First-principles data

With r2SCAN meta-GGA, we obtain for Ca2ScTaO6 in P21/c a stiffness matrix element C11 of 281 GPa, a stiffness matrix element C12 of 122 GPa, a stiffness matrix element C13 of 94.7 GPa, a stiffness matrix element C22 of 309 GPa, a stiffness matrix element C23 of 95.9 GPa and a stiffness matrix element C33 of 306 GPa.
Calculations on tetragonal Sc₄NiIn₃ in P4/mmm, #123 with r2SCAN meta-GGA yield a stiffness matrix element C11 of 123 GPa, a stiffness matrix element C12 of 57.6 GPa, a stiffness matrix element C13 of 61.3 GPa, a stiffness matrix element C33 of 111 GPa, a stiffness matrix element C44 of 57.5 GPa and a stiffness matrix element C66 of 49.1 GPa.
With r2SCAN meta-GGA, we obtain for Ir8Zn in I4/mmm a stiffness matrix element C11 of 566 GPa, a stiffness matrix element C12 of 195 GPa, a stiffness matrix element C13 of 223 GPa, a stiffness matrix element C33 of 548 GPa, a stiffness matrix element C44 of 194 GPa and a stiffness matrix element C66 of 136 GPa.
Calculations on monoclinic SnMoO₂ in P2/c, #13 with r2SCAN+U yield a stiffness matrix element C44 of 34.0 GPa, a stiffness matrix element C55 of 38.9 GPa, a stiffness matrix element C66 of 36.5 GPa, a stiffness matrix element C15 of 34.0 GPa, a stiffness matrix element C25 of -6.5 GPa and a stiffness matrix element C35 of 3.9 GPa.